Y2C electride (space group R-3m), at 300 K | r²SCAN+rVV10 | lattice heat conductivity 18 W/(m·K) | kL (no isotope scattering) 18 W/(m·K) | phonon thermal conductivity κph in grains of size 100 nm 10 W/(m·K) | thermal diffusivity α (lattice only) 11 mm²/s | isochoric heat capacity per unit volume 1.60 MJ/(m³ K) | heat-capacity-weighted phonon–phonon linewidth in per cent of frequency 1.9
cubic Ca₆RuO₈ (space group Fm3̄m) | hybrid DFT (HSE06) | clamped-ion dielectric permittivity ε(∞) 3.52 | real part of the refractive index 1.88 | Δn 0.000 | normal-incidence reflectance below the band gap 0.093 | electronic part of the polarisability (αel) 22.9 Å³ per formula unit
monoclinic Mg₂TeSe (space group Cm), holes | r²SCAN + SOC | Seebeck coefficient S at T = 600 K and doping concentration 1e+18 cm⁻³ 666 μV K⁻¹ | Seebeck coefficient S at T = 600 K and doping concentration 1e+19 cm⁻³ 468 μV K⁻¹ | Seebeck coefficient S at T = 600 K and doping concentration 1e+20 cm⁻³ 270 μV K⁻¹ | Seebeck coefficient S at T = 600 K and doping concentration 1e+21 cm⁻³ 77 μV K⁻¹
rock-salt zinc(II) oxide (space group Fm3̄m) | DFT (r2SCAN) | root mean square displacement (RMSD) of oxygen atoms along a single axis at 0 K 5.6 pm | root mean square displacement (RMSD) of oxygen atoms along a single axis at 300 K 7.7 pm | root mean square displacement (RMSD) of zinc atoms along a single axis at 0 K 4.0 pm | root mean square displacement (RMSD) of zinc atoms along a single axis at 300 K 7.2 pm
AuScS2 (space group R3m) | DFT (r2SCAN) (remark: has imaginary modes) | lowest phonon frequency ω_min (imaginary shown as negative) -77 cm^-1 | frequency of the highest phonon mode 412 cm^-1 | highest LO phonon frequency at Γ 412 cm^-1
monoclinic cupric fluoride | DFT (r2SCAN) | root-mean-square displacement of Cu along one axis at 298 K 0.097 Å | root-mean-square displacement of F along one axis at 298 K 0.120 Å
Nd3CuSnS7 (space group P63) | DFT (r2SCAN) (remark: signs depend on the cell's orientation) | electro-optic coefficient r33 1.97 pm/V | electro-optic coefficient r13 -1.02 pm/V | electro-optic coefficient r51 -0.52 pm/V | electro-optic coefficient r41 -0.08 pm/V
CaHfV2O8 (space group I-4m2) | DFT (r2SCAN) | clamped-ion dielectric permittivity ε(∞) 4.31 | ionic dielectric constant 10.4 | real part of the refractive index 2.07 | Δn 0.210 | normal-incidence reflectance below the band gap 0.122 | electronic part of the polarisability (αel) 18.7 Å³ per formula unit